Computed values

C7H16AgB11N4 (space group P-1, triclinic)
functional: HSE
calculated band gap: 6.0 eV

PdIn6Sn2 (space group Amm2)
functional: HSE
calculated band gap: 0.0 eV

LiTl2PdF6 (space group I4/mmm, tetragonal)
functional: r²SCAN
calculated band gap: 1.1 eV

C16H15NO (space group P1)
functional: HSE
calculated band gap: 4.7 eV

MnOCl (space group P21/m, monoclinic)
functional: HSE
calculated band gap: 2.2 eV

AgMnSe2 (space group Pm, monoclinic)
functional: HSE
calculated band gap: 0.6 eV

Na2USiO6 (space group I41/acd)
functional: HSE
calculated band gap: 4.1 eV

Fr2InBr5 (space group I4mm, tetragonal)
functional: HSE
calculated band gap: 3.7 eV

Pu6VO12 (space group R-3, rhombohedral)
functional: HSE
calculated band gap: 0.4 eV

Sr2GaSbS5 (space group Cmc21)
functional: HSE
calculated band gap: 2.1 eV

RbFeNbS3 (space group P21/m)
functional: HSE
calculated band gap: 0.6 eV

Al4SiO8 (space group C2/m, monoclinic)
functional: GW (G₀W₀@r2SCAN)
calculated band gap: 8.2 eV
measured: Al4SiO8 (mullite, Pbam): band gap 7.7 eV (single crystal, 2:1-mullite)

Nb6MoMn (space group I4/mmm)
functional: r²SCAN
calculated band gap: 0.0 eV

MgTa4Ru5 (space group P4/mmm, tetragonal)
functional: r²SCAN
calculated band gap: 0.0 eV

Li2NiMn2TiO8 (space group C2/m, monoclinic)
functional: HSE
calculated band gap: 2.6 eV

CsTlGa2Br8 (space group R-3, rhombohedral)
functional: r2SCAN+rVV10
calculated band gap: 3.8 eV